First-principles data

compound, system, functional, remark, result
Si dangling bond (backed by three N) with P in place of the Si near the interface of Si3N4 on the polar faces of GaN, depth 1.0 Å in a-Si3N4 from interface 2 with the N face (000-1) of GaN, TASK, one site in one model; the glass itself may hold the carrier; the same calculation in HSE06 missed its lab check, 0/-1 CTL relative to the GaN VBM 3.05 eV
dimerized (100) surface of Si0.5Ge0.5 with (2×1) periodicity and one hydrogen atom adsorbed on each dimer atom, "C atom (in CH3; bonded to 3 H, and to Si of the surface) of reacted CH2 (turned into CH3 (with H from the slab, on Si)), surface coverage 0.82 nm⁻²", HSE06 ΔSCF on r2SCAN+rVV10 geometries, one random arrangement of the alloy; other products may be lower, "C 1s binding energy (referenced to the vacuum level of the adsorbate-free surface, calibrated to one measured line) 288.76 eV"
a free-standing (001) film of 6 cation layers cut from monoclinic (P21/c) HfO2, with 2 × (O replaced by NH) on each face per 26 Å² cell, r2SCAN on r2SCAN+rVV10 geometries, not checked against measurements; sensitive to the arrangement of H, abs. face-to-face vacuum-level offset 0.00 eV
gaseous GaCl(NEt2), name: chloro(diethylamido)gallium, B2GP-PLYP-D3(BJ)//ωB97X-D3(BJ), not checked against measurements; the ion is at best metastable, adiabatic ionization energy 6.69 eV
amorphous indium gallium zinc oxide with an atomic ratio of In:Ga:Zn = 1:2:1, "O atom (bonded to 2 In and 1 Zn; 2.87 Å from the defect) at interstitial H (charge -1; as H on metal; nearest metals Zn at 1.7 Å, Ga at 1.9 Å, Zn at 2.6 Å, Ga at 2.9 Å and In at 3.0 Å)", LAK on r2SCAN geometries, such values missed their lab check; a learned potential made the glass; usually not the lowest form at this charge; includes a lasting rearrangement of the glass, ¹⁷O C_Q 5.02 MHz
MnP-type nickel monosilicide, In substituting for Si (InSi), r2SCAN meta-GGA, not checked against measurements, "minimum principal component of the elastic dipole tensor (positive = expansive) 9.4 eV; P_2, elastic dipole tensor eigenvalue with P_1 ≤ P_2 ≤ P_3 (positive for expansion) 9.7 eV; largest principal value of the elastic dipole tensor (positive for lattice expansion) 11.8 eV"
conversion of hexafluoroacetylacetonate and H2O to hexafluoroacetylacetone (enol) and OH on iridium (211) (all species adsorbed), "Hhfac: hexafluoroacetylacetone (enol), hfac: hexafluoroacetylacetonate", harmonic transition-state theory on r2SCAN+rVV10//rev-vdW-DF2, the same calculation in rev-vdW-DF2 missed its lab check on barriers, "log10(k_f/s⁻¹) at 200 °C, per site at unit coverages 10.1; log10(k_f/s⁻¹) at 300 °C, per site at unit coverages 10.2; log10(k_f/s⁻¹) at 400 °C, per site at unit coverages 10.3; log10 of the backward rate constant in site⁻¹ s⁻¹ at 300 °C and unit coverages 8.3"
reaction Ni(Cp)* → Ni(cyclo[CCHCHCHCH])* + H* on Al/Ni-terminated NiAl(110) precovered with 3.2 I per nm², cell cross-section 0.94 nm^2, RPBE//rev-vdW-DF2, "the barrier may be too high, as the path starts above the reactants' lowest state; it binds differently on the clean surface", "transition-state destabilization relative to the clean surface, both energies referenced to the gas (positive = less stable) 0.21 eV"